Simulation summary

crystal	symmetry	system	theory	remark	binding energy E_b (positive values indicate an attractive interaction) [eV]
Ru	P6₃/mmc, No. 194	Mn-C pair (Mn on Ru's site and interstitial C), 96-site supercell, 3.34 Å apart, sharing 3 host neighbours, C beside 6 Ru	PBEsol on rescaled r2SCAN geometries	not checked against measurements; the functionals find different magnetic states	0.065
Mo	Im3̄m, No. 229	H-S pair (interstitial H and S on Mo's site), 108-site supercell, 2.18 Å apart, sharing no host neighbours, H beside 3 Mo	PBEsol on rescaled r2SCAN geometries	not checked against measurements	0.394